According to r²SCAN, As segregated at the Σ5 (310)[001] symmetric tilt grain boundary in bcc Mo (solute swapped for a Mo atom 1.2 Å from the plane of the boundary, one per 0.78 nm² of boundary area) (remark: this method missed its lab check) has a solute segregation energy, referenced to a substitutional site in bulk Mo (negative values favour segregation) of -1.01 eV.